Computed values

According to HSE06, Bi₂FeTa₆ (space group P6̄2m, No. 189) has a V/N of 19 Å3/atom.
At the r²SCAN+rVV10 level, IrTe₆Br₃ (space group R3̄c, No. 167) (+0.75% strain applied along the [0001] axis) shows a computed band gap Eg of 1.2 eV.
At the LDA level, Nb₂Cu₃S₈ (space group P3̄m1, No. 164) (remark: doubtful: it includes the strain energy of another functional's geometry) shows a ΔEf of -0.6 eV/atom.
At the rSCAN level, FeLuNS (space group P4/mmm, No. 123) (remark: not the ground state; doubtful: it includes the strain energy of another functional's geometry) shows a ΔEf of -1.0 eV/atom.